W(110) with adsorbed CHCO was studied in RPBE//rev-vdW-DF2 (remark: the same calculation in rev-vdW-DF2 missed its lab check), where its formation energy (against CH4(g), H2O(g) and H2(g)) equals 1.80 eV.